Calculations on AlGeTe$_3$ in No. 162 with derived from HSE06 and from an estimate of the branch point (r2SCAN+rVV10) yield a shifted height of the branch point above the conduction-band bottom of -0.934 eV.
Calculations on Zn$_4$Se$_3$S in No. 160 with derived from HSE06 and from an estimate of the branch point (r2SCAN) yield a shifted height of the branch point above the conduction-band bottom of -0.971 eV.